Computed values

HSE06 + SOC predicts that mobile electrons in Ca$_4$BiAsO (space group I4mm) has a maximum power factor divided by relaxation time at 300 K with a Seebeck coefficient magnitude of at least 100 μV/K of 2.8 ×10¹⁰ W/(m K² s), a maximum power factor divided by relaxation time at 600 K with a Seebeck coefficient magnitude of at least 100 μV/K of 9.0 ×10¹⁰ W/(m K² s) and a maximum power factor divided by relaxation time at 900 K with a Seebeck coefficient magnitude of at least 100 μV/K of 25 ×10¹⁰ W/(m K² s).

r2SCAN+rVV10 predicts that MgPSeS$_2$ (space group C2/m) has a constant-volume specific heat (Cv, 298 K) of 0.541 J g⁻¹ K⁻¹.

r2SCAN+U and HSE06 gives Co$_2$TeO$_3$ (space group C2/c) a maximum polar-mode LO frequency ω$_{LO}$ of 654 cm^-1.

PBEsol + SOC gives SrIrGa$_6$ (space group P4/mmm) a T$_c$ assuming an effective Coulomb repulsion μ* of 0.10 of 1.5 K and a T$_c$ assuming an effective Coulomb repulsion μ* of 0.16 of 0.49 K.